Calculated properties

HSE06 + Boltzmann transport with a constant mean free path predicts that CsCl-type ScAu (structure optimized with r2SCAN) (remark: the same calculation in r2SCAN missed its lab check; the lattice has imaginary phonons at 295 K in one or more functionals) has an apparent carrier density from the size of the mean Hall coefficient at 295 K of 11.0 ×10²² cm⁻³ and a Hall mobility at 295 K per nm of mean free path of 0.612 cm²/(V s). harmonic transition-state theory on r²SCAN+rVV10//rev-vdW-DF2 gives breakdown of CHNH2 already adsorbed on cobalt (0001) into NH2* and CH* (remark: the same calculation in rev-vdW-DF2 missed its lab check on barriers) a log10 of the forward rate constant in s⁻¹ (200 °C) of 3.1, a log10 of the forward rate constant in s⁻¹ (300 °C) of 4.9, a log10 of the forward rate constant in s⁻¹ (400 °C) of 6.2 and a log10 of the backward rate constant in s⁻¹ (300 °C, per site at unit coverages) of 1.2. PBEsol predicts that the step along [011] on the (100) surface of Al [Fm-3m] (unreconstructed, one layer high, from the vicinal (3 -1 1) surface with terraces 4.3 Å wide) has a lowering of the step energy by relaxation (per period) of 22 meV, a number of missing neighbours per period (within 3.41 Å, beyond the terraces') of 1, a step period of 2.84 Å and a step height of 2.01 Å. r²SCAN+rVV10 predicts that the reaction SiH3* → SiH2* + H* (decomposition of an adsorbed fragment; the group's H moves to a surface C atom that is two bonds from its site) at two neighbouring atoms of a step's edge (C-SiH3 and bare C) on otherwise H-covered 4H-SiC(0001) with bilayer steps (2.62 nm² cell) has a zero-point correction to the activation barrier of -0.10 eV and a zero-point correction to the reaction energy of 0.04 eV. HSE06 on r²SCAN geometries predicts that a Ga atom (bonded to 4 O; 3.45 Å from the defect) at an O vacancy holding one H (charge +1; as H on metal; the missing O was bonded to 1 Ga and 2 Zn; nearest metals Ga at 1.7 Å, Zn at 1.8 Å, Zn at 2.4 Å, Zn at 3.3 Å and Zn at 3.4 Å) in low-density amorphous structure of InGaZnO4 at 5.53 grams per cubic centimetre (remark: such values missed their lab check; a learned potential made the glass) has a quadrupole coupling C_Q of ⁷¹Ga of 20.0 MHz. scalar-relativistic r²SCAN predicts that an isolated pair of neutral Ne and Ba atoms (lowest electronic state found, spin-unrestricted) has a net number of unpaired spins (0.2 Å apart) of 0.00, a net number of unpaired spins (0.25 Å apart) of 0.00, a net number of unpaired spins (0.3 Å apart) of 0.00, a net number of unpaired spins (0.4 Å apart) of 2, a net number of unpaired spins (0.45 Å apart) of 4 and a net number of unpaired spins (0.5 Å apart) of 4. r²SCAN+rVV10 predicts that monoclinic Hf0.5Zr0.5O2, space group P21/c, with Lu on 12.5% and Ta on 12.5% of cation sites (fully relaxed, single Hf12Zr12Lu4Ta4O64 SQS) (remark: not checked against measurements) has a Hill bulk modulus of 169 GPa and a Hill shear modulus of 96 GPa. RPBE ΔSCF on r²SCAN+rVV10 geometries predicts that a surface Ti atom (bonded to 6 Si, and to O and N of the adsorbate; 0.1 Å above the adsorbate-free surface's top heavy atom) beside intact adsorbed NO on bare (001) surface of C54-TiSi2 (coverage 0.64 × 10¹⁴ cm⁻²) (remark: its lab check passed, but had no case like this; the thin slab distorts; the surface is metastable, as it has a lower form; its calibration, in a metal, may not carry over; at best metastable, as a reacted form is lower) has a core-level Ti 2p3/2 binding energy (from the Fermi level, calibrated to one measured line) of 454.18 eV. r²SCAN+rVV10 predicts that anatase TiO2 with 1 Ga for Ti and 1 P for Ti in 8 formula units (lowest arrangement found, stress-free, space group P1) (remark: not checked against measurements) has a largest displacement of O from its ideal site of 0.69 Å. r²SCAN+rVV10 gives Hf(NEtMe)4 adsorbed on a free monolayer of MoS2 (associative (non-dissociative) adsorption at 0.72 nm⁻²) a shortest nonbonded distance from adsorbate H to surface S of 2.73 Å, a largest change in Hf-N bond length on adsorption of 0.018 Å and a largest change in C-H bond length on adsorption of 0.010 Å. r²SCAN+rVV10 gives a cubic MgO (100) slab model (rock salt, Fm-3m, 8 cation layers, no substrate) (2×2 cell, with 1 × (O replaced by 2 F) on each face per 35 Å² cell) (remark: not checked against measurements) a spacing between cation layers 1 and 2 (counted from the surface, mean of both faces) of 2.208 Å, a spacing between cation layers 2 and 3 (counted from the surface, mean of both faces) of 2.092 Å, a spacing between cation layers 3 and 4 (counted from the surface, mean of both faces) of 2.099 Å and a spacing between cation layers 4 and 5 (counted from the surface, mean of both faces) of 2.096 Å. HSE06 ΔSCF on r²SCAN+rVV10 geometries predicts that a surface Ti atom (bonded to 5 O, and to N of the adsorbate; 0.4 Å below the adsorbate-free surface's top heavy atom) beside the adsorbed product of the step SiMe3(NMe2) → SiMe3* + NMe2* on bare (101) surface of anatase TiO2 (coverage 0.86 × 10¹⁴ cm⁻²) (remark: its lab check passed, but had no case like this; its calibration, in a metal, may not carry over; the product may have lower forms; less sure for a transition metal in a compound) has a core-level Ti 2p3/2 binding energy (from the vacuum level of the adsorbate-free surface, calibrated to one measured line) of 463.07 eV. B3LYP-D4/C-PCM gives transition state 1 in the aqueous-phase B–O scission of the B2O3 model cluster B(OH)2-OB(OH)2 by H3PO4 (3 further explicit waters, etchant at 1 mol/L, associative path; at this point: B-O forms) a B-O distance (bond to the leaving group) of 1.420 Å, a magnitude of the imaginary frequency of 195 cm-1, a B-O distance (forming bond) of 1.857 Å and an angle between the forming bond and the bond to the leaving group of 102 degrees. harmonic transition-state theory on rev-vdW-DF2 gives the reaction Ti(CH3NCH2)(N(CH3)2)* → Ti(N(CH3)2)* + CH3NCH2* on N/Ti-terminated TiN(100) (remark: this method missed its lab check on barriers) a log10 of the forward rate constant in s⁻¹ (200 °C) of -8.5, a log10 of the forward rate constant in s⁻¹ (300 °C) of -4.6, a log10 of the forward rate constant in s⁻¹ (400 °C) of -1.9 and a log10 of the backward rate constant in s⁻¹ (300 °C, per site at unit coverages) of 12.8. rev-vdW-DF2 predicts that O_Se defect in a free-standing GaSe monolayer has a most stable charge with Fermi level in mid gap of 0.00 e. LAK on r²SCAN geometries gives an O atom (bonded to 3 In; 2.93 Å from the defect) at an O vacancy holding one H (charge -1; as H on metal; the missing O was bonded to 3 In and 1 Zn; nearest metals In at 2.0 Å, In at 2.1 Å, Zn at 2.3 Å, In at 2.5 Å and Zn at 3.3 Å) in amorphous phase of In-Ga-Zn-O with 2:1:1 cation stoichiometry (remark: such values missed their lab check; a learned potential made the glass; it may ionize in a larger cell; metals trap two of the electrons, and in HSE06 such forms are almost never as stable as charge +1; includes a lasting rearrangement of the glass) a quadrupole coupling C_Q of ¹⁷O of 4.08 MHz. rev-vdW-DF2 gives RuCp2 adsorbed on bare Ni(111) (coverage 1.20 per nm², reacted: split into RuC10H9 (on Ni) and H (on Ni), 1 C-H bond opened) (remark: the same calculation in r2SCAN+rVV10 missed its lab check; other products may be lower) a reactive adsorption energy from the gas (negative if exothermic) of -1.25 eV. RPBE//rev-vdW-DF2 predicts that breakdown of CH2C(O)N already adsorbed on copper (111) into CH2* and NCO* has an activation barrier from the adsorbed reactant of 0.60 eV. RPBE gives the Cu monomer on a monolayer of Au strained pseudomorphically to Ru(0001) (remark: not checked against measurements; the added element's arrangement is assumed) a hopping diffusion barrier in the easiest direction of 0.047 eV. r²SCAN + Landauer transport gives the bcc Mo(110) / 7.8 O atoms per nm² / fcc Cu(111) junction (listed from the bottom up, matched at 11:14 surface cells, strained by up to 1.7%, each crystal's close-packed rows turned from the last one's by 4°) (remark: this method missed its lab check on sharp joins of pure metals; an idealized interface) a specific resistance of 1.33 fΩ m², a mean electron reflection probability (incident from the lower Mo) of 60.8 %, a mean electron reflection probability (incident from the upper Cu) of 59.5 % and a Landauer conductance per area of 0.4521 ×10¹⁵ S/m². ωB97M-V//r²SCAN+rVV10 gives AlMe2(OiPr) adsorbed on bare Si(100), with buckled dimers (p(2×2)) (associative (non-dissociative) adsorption at 0.85 nm⁻²) (remark: the same calculation in r2SCAN+rVV10 missed its lab check; counts from the monomer, though the vapour can be largely dimers; at best metastable, as a reacted form is lower in r2SCAN+rVV10) an adsorption energy (negative if bound) of -2.97 eV. r2SCAN predicts that an O atom (bonded to 2 Ga and 1 Zn; 3.87 Å from the defect) at an O vacancy (charge +2; the missing O was bonded to 1 In, 1 Ga and 2 Zn; nearest metals Zn at 1.7 Å, Zn at 2.1 Å, Ga at 2.3 Å, In at 2.7 Å and Zn at 3.1 Å) in amorphous phase of In-Ga-Zn-O with 1:1:4 cation stoichiometry (remark: not checked against measurements; a learned potential made the glass; without the cell's charged background, about 0.2 eV higher per unit of positive charge; with the core hole its sign may differ) has an initial-state O 1s binding-energy shift (relative to its element's mean in the defect-free film) of 0.24 eV and an initial-state O 1s binding-energy shift (relative to the same atom without the defect) of -0.10 eV. ωB97M-V/SMD//B3LYP-D4 gives the cleavage of the Si–Si bond in the Si cluster model Si(SiH3)F2-SiH3 by HF in water (6 added explicit waters, c(etchant) = 1 mol/L, along the associative path) (remark: this method missed its lab check; B3LYP-D4 and ωB97M-V disagree, so the saddle may be misplaced) a Gibbs energy barrier at 25 °C (largest rise from the reactants or any minimum reached first) of 73.7 kJ/mol, a log10 of the Eyring rate per bond in s⁻¹ (25 °C, 1 mol/L of etchant) of -0.1 and a log10 of the second-order Eyring rate constant per bond in L mol⁻¹ s⁻¹ (25 °C, dilute limit) of -0.1. r²SCAN+rVV10 predicts that a rutile cell of 8 TiO2 formula units in which silicon replaces 1 of the titanium atoms ((101) layer strained to match RuO2 in plane, space group P-1, indexed on the ideal rutile cell) (remark: not checked against measurements) has a lattice constant a of 4.583 Å, a lattice constant b of 4.466 Å, a lattice constant c of 2.926 Å, a volume per formula unit of 29.95 Å³ and a largest deviation of a cell angle from 90° of 0.2 degrees.